First-principles data

SrPbSeS in P4/mmm by r2SCAN+rVV10 => rigidity modulus 30 GPa, modulus of elasticity 76 GPa
SrCu2Be in R-3m by r²SCAN => rigidity modulus 23 GPa, modulus of elasticity 61 GPa
YScTe2S2 in P1 by r²SCAN => rigidity modulus 25 GPa, modulus of elasticity 62 GPa
CdSiTe3 in P-31m by r2SCAN+D4 => rigidity modulus 9 GPa, modulus of elasticity 23 GPa